Simulation summary

interstitial F in amorphous In-Ga-Zn oxide (In:Ga:Zn = 5:1:3)
functional: hybrid DFT (HSE06)
remark: a learned potential made the glass; not checked against measurements; a lower hop is often missed; one hop doesn't show how mobile it is
standard deviation across sites of the lowest single-hop activation energy of F, charge -1: 0.35 eV

reaction SiH2Cl2* → SiHCl2* + H* on Si-terminated CoSi2(111) precovered with 2.7 Me-amd per nm², 1.49 nm² cell, Me-amd: N,N'-dimethylacetamidinate
functional: RPBE//rev-vdW-DF2
remark: the layer rearranges into a lower form than its reference; the layer has a lower arrangement that the search missed
reverse barrier height, E<sub>b</sub>,rev, from products at infinite separation on the surface: 0.69 eV

2×1-reconstructed Si(001) with rebonded SB steps and no spectator adsorbates, reaction BH2* → BH* + H* (decomposition of an adsorbed fragment; the group's H moves to a surface Si atom that is three or more bonds from its site, and its B atom bonds to a surface Si atom that is two bonds from its site) at two neighbouring rebonded atoms at a step's foot (Si-BH2 and Si-H), A = 4.73 nm² per surface cell
functional: r2SCAN+rVV10
remark: a bare dimer is flat rather than buckled in some state; its electronic state is in doubt; the steps were kept buckled, though a level form with spins is lower in some methods; the surface rearranged as it relaxed
d(H-Si) of the new bond, product: 1.49 Å
d(B-Si) of the new bond, product: 2.01 Å

Si₂Ge≡Ge• centre near the SiO<sub>2</sub>/relaxed Si<sub>0.25</sub>Ge<sub>0.75</sub>(001) interface, 0.9 Å into the Si0.25Ge0.75 from interface 1, total charge 0, reaction: Ge• + HF → Ge-F + H
functional: LC-ωPBE
remark: one path at one site in one model; an end point may not be fully relaxed; not checked against measurements
reaction energy at infinite separation of reactants and products: 0.91 eV